First-principles data

Formula; System; Theory; Remark; Lattice contribution to the thermal conductivity at 200 K [W/m-K]; Lattice contribution to the thermal conductivity at 400 K [W/m-K]; Lattice contribution to the thermal conductivity at 600 K [W/m-K]
3C-silicon carbide; Sb_Si, defect charge +1, concentration 1e20 cm⁻³, carrier-phonon scattering not included; HSE06 (partly with r²SCAN force constants) + T-matrix and Boltzmann transport; "the same calculation in r2SCAN missed its lab check on dopants that give free carriers; the defect's scattering is probably a little low; may not be converged in the phonon mesh; from a small supercell, whose images affect the defect strongly"; 276; 173; 126